Computed values

cubic Y2O3 (Ia-3), F on O's site next to a vacancy of Y, charge -1, spin 1/2, on the Y site with 6 O at a mean 2.28 Å, about C1 symmetry, nucleus: Y with 6 O at 2.21 to 2.37 Å, 2.28 Å from the atom with the most spin by PBEsol on HSE06 geometries (remark: this charge is never the stable one; the isotropic part lacks core polarization) → isotropic part of the ⁸⁹Y hyperfine tensor 6.38 MHz, Y-89 axial HFCC b (A∥ = a_iso + 2b) -0.18 MHz